Simulation summary

With r2SCAN, we obtain for the (311) facet of PbSi7 (space group P-43m) a surface energy γ of 1.12 J/m².

Calculations on CaAu2Al3 (space group C2/m) with r2SCAN yield a net spin moment of 0.00 Bohr magnetons per atom.